PBE0 gives Ba5Dy8Zn4O21 in I4/m a ΔH_f of -3.01 eV atom⁻¹.

r2SCAN predicts that stannic sulfide (SnS2) in Fd-3m, cubic has a ΔH_f of -0.49 eV atom⁻¹. In experiments on SnS2 (P-3m1), the formation enthalpy is -167 kJ/mol, or -0.577 eV/atom (298 K).

r2SCAN gives Sc2PdAl in P4/mmm, tetragonal a ΔH_f of -0.70 eV atom⁻¹.

r2SCAN gives Na12Hg in Im-3, cubic a ΔH_f of -0.03 eV atom⁻¹.

r2SCAN gives Y2Hf2N3 in C2/m, monoclinic a ΔH_f of -1.67 eV atom⁻¹.

HSE06 gives yttrium orthoscandate (YScO3) in Pnma, orthorhombic a ΔH_f of -3.70 eV atom⁻¹.

r2SCAN gives Ca2LaSi4 in Immm a ΔH_f of -0.65 eV atom⁻¹.

r2SCAN predicts that Pd7Se4 in P21212, orthorhombic has a ΔH_f of -0.30 eV atom⁻¹.

r2SCAN gives CaCu4P2 in P42/mnm a ΔH_f of -0.51 eV atom⁻¹.

r2SCAN gives Sc3Cu2Ga in P-3m1, trigonal a ΔH_f of -0.41 eV atom⁻¹.

r²SCAN+rVV10 gives wurtz-stannite Cu2MgSiSe4 a ΔH_f of -0.63 eV atom⁻¹.

r2SCAN predicts that SrSnO3 in R-3 has a ΔH_f of -2.42 eV atom⁻¹.